| crystal | space group | system | theory | result |
|---|---|---|---|---|
| TaNb$_3$Al$_{12}$ | P2/m, no. 10 | neutral niobium on the aluminum site ($\mathrm{Nb_{Al}}$) (site 6 of 6), 32-atom simulation cell | DFT (r2SCAN) | density of states within about 0.4 eV of the Fermi energy 0.224 states/eV per atom |
| Pt$_2$Co$_4$Ni$_3$IrAl$_{10}$ | Cm, no. 8 | - | DFT (PBEsol) | E$_f$ -0.70 eV per atom |
| PdNiCu | I4mm | (110) surface, 3.7 Å film | DFT (PBEsol) | electron work function 5.09 eV |
| Pb$_4$SSe$_2$Te | P4/mmm, no. 123 | (1 1 0) surface, 6.2 Å thick | HISS+SOC | calculated min. direct gap 1.308 eV |